DFT results

| Formula | Symmetry | Case | Theory | Electronic density of states near the Fermi level (within about 0.4 eV) [states/eV per atom] |
|---|---|---|---|---|
| WC-type RuB | - | vanadium-for-ruthenium substitution, 1/18 substitution | DFT-HSE06 | 0.256 |
| hexagonal CaCu2Zn3 | P6/mmm | yttrium-for-calcium substitution, 1/6 substitution | DFT-r2SCAN | 0.431 |
| tetragonal Sr2Ag4BiSb3 | P-4m2 | germanium-for-antimony substitution (4-fold site), 1/12 substitution | DFT-HSE06 | 0.205 |
| monoclinic Ta8Nb2C7S | Cc | distant dopant pair | HISS | 0.273 |